DFT results

Sr₂TiPtO₆ [I4/m, tetragonal]
functional: DFT-PBEsol
remark: doubtful
conduction-band effective mass: 0.40 m_0

AgSbO₂ [Pnma, orthorhombic]
functional: DFT-PBEsol
conduction-band effective mass: 0.93 m_0

BeZn₃S₂TeSe [Amm2, orthorhombic]
functional: DFT-r2SCAN
conduction-band effective mass: 0.21 m_0

ordered Lu₂In₀.₅Ga₀.₅N₃ [P2/m, monoclinic]
functional: LMBJ
remark: doubtful
conduction-band effective mass: 0.45 m_0